Task: estimate the DFT-PBE result for Al5Nb (space group P6322).
Answer: ΔE_f -0.21 eV per atom